PW91 run on SnGeCSiO8 in Imm2 (remark: doubtful: it includes the strain energy of another functional's geometry) finished: alloy formation enthalpy from the Imm2 parent compounds SnGe2SiO8 and SnC2SiO8 = 183.5 meV atom⁻¹